Computed values

[r2SCAN] Be₂Si₅N₈ (P2₁/m, monoclinic): bulk modulus B0 = 214 GPa
[r2SCAN+rVV10] Li₃InSn₂ (Cmcm, orthorhombic): net spin moment = 0.00 μB per atom
[r2SCAN+U] Na₂NiHfO₄ (P2/m, monoclinic): computed smallest valence-to-conduction band separation at the same k-point = 3.75 eV
[r2SCAN with the gap of HSE06, with independent particles] Zr₅Ta₂Nb₅O₅N₁₅ (Cm, monoclinic): optical constant k of the film at 248 nm = 1.58, film refractive index at 248 nm = 2.86
[r2SCAN+rVV10] CsBaP (Pnma, orthorhombic): cell volume per atom = 37.9 Å^3/atom
[Boltzmann equation in PET-OMat, on a structure that the potential relaxed and DFT didn't] Rb₂Ni₂Se₃O₁₂ (P2₁3, cubic), temperature: 300: mean LTC at room temperature (phonon Boltzmann equation, machine-learned force field) = 0.81 W m⁻¹ K⁻¹, largest eigenvalue of the κl tensor at room temperature (MLIP + BTE) = 0.81 W m⁻¹ K⁻¹, LTC in the most thermally resistive direction at room temperature from the phonon Boltzmann equation with MLIP force constants = 0.81 W m⁻¹ K⁻¹, ratio of κL along the most conductive direction to that along the least conductive at room temperature (Boltzmann transport, ML interatomic potential) = 1.00, mean phonon thermal conductivity κph at room temperature for isotopically pure material (Boltzmann transport, machine-learned force field) = 0.81 W m⁻¹ K⁻¹, mean ratio of phonon linewidth to phonon frequency at room temperature from the Boltzmann equation with MLIP force constants = 6.76 %
[r2SCAN] MgAl2Zr7N11 (Cm), wavelength: 555, thickness: 200: b* value = -20, C*ab = 20, total solar absorptance of a smooth, flat surface = 61 %, daylight transmittance at a film thickness of 200 nm = 10 %, spectral width of the hyperbolic region = 0.18 eV, absolute reflectance anisotropy between polarizations at 555 nm = 3 points
[r2SCAN] Y2TaIr2PtSb3 (I-4m2): bulk modulus B0 = 135 GPa
[r2SCAN, averaged at 300 K, over all directions] AlCl₃ (R3̄c, rhombohedral): mean hole effective mass mh* = 1.28 m_e
[r2SCAN+rVV10] SrSn₂Sb₂ (R3̄m, rhombohedral): computed Eg = 0.00 eV
[r2SCAN] MoGeSi (P4/nmm, tetragonal): cell volume per atom = 15.0 Å^3/atom
[G0W0 with spin-orbit coupling] ZnGaON (P3m1, trigonal): computed Eg = 3.08 eV
[r2SCAN+U] W₃O₈ (Cmmm, orthorhombic): bulk modulus B0 = 189 GPa
[r2SCAN's bands fitted to HSE06's (with spin-orbit coupling)] RbBaYWO₆ (P4₂/mmc, tetragonal): band-gap energy of the bands employed, from HSE06 with spin-orbit coupling (SOC) = 3.88 eV
[Boltzmann equation in PET-MAD, on a structure that the potential relaxed and DFT didn't] LuRu₃RhP₁₂ (R3̄, rhombohedral), temperature: 300: mean LTC at room temperature (phonon Boltzmann equation, machine-learned force field) = 4.10 W m⁻¹ K⁻¹, largest eigenvalue of the κl tensor at room temperature (MLIP + BTE) = 4.11 W m⁻¹ K⁻¹, LTC in the most thermally resistive direction at room temperature from the phonon Boltzmann equation with MLIP force constants = 4.09 W m⁻¹ K⁻¹, ratio of κL along the most conductive direction to that along the least conductive at room temperature (Boltzmann transport, ML interatomic potential) = 1.00, mean phonon thermal conductivity κph at room temperature for isotopically pure material (Boltzmann transport, machine-learned force field) = 4.18 W m⁻¹ K⁻¹, mean ratio of phonon linewidth to phonon frequency at room temperature from the Boltzmann equation with MLIP force constants = 2.50 %
[r2SCAN+rVV10] NaCl-type KI: net spin moment = 0.00 μB per atom